Computed values

According to r2SCAN+rVV10, a free-standing (111) slab of polar orthorhombic (Pca21) ZrO2 with 6 cation layers (bulk polarization along c, 1×2 supercell (92 Å²) containing 2 La in place of Zr in the central layers and 1 O vacancy, with 2 OH⁻ bound to the positive termination and as many H⁺ to the negative) (remark: not checked against measurements) has an average effective coordination number of La of 7.55, an average nearest-neighbor bond length of La of 2.456 Å, an average Bader effective charge of La of 2.14 e, a shortest La–La distance of 3.54 Å, a shortest La–V_O distance of 3.34 Å and a mean change of the bond vectors well away from the dopants of 0.04 Å.
At the r2SCAN+rVV10 level, an isolated slab with 6 metal-atom layers built from bulk P42/nmc Hf0.5Zr0.5O2 in the (101) orientation (indexed on a 3.6 × 3.6 × 5.2 Å cell, Hf and Zr in alternate planes, with 2 H2O taken up on each face, doped with 2 La for Hf and 1 O vacancy per 45 Å² cell, dopants in the middle layers) (remark: not checked against measurements; the doped film is only metastable) shows an average effective coordination number of La of 7.75, an average nearest-neighbor bond length of La of 2.442 Å, an average Bader effective charge of La of 2.15 e, a shortest La–La distance of 3.84 Å, a shortest La–V_O distance of 4.03 Å and a mean change of the bond vectors well away from the dopants of 0.08 Å.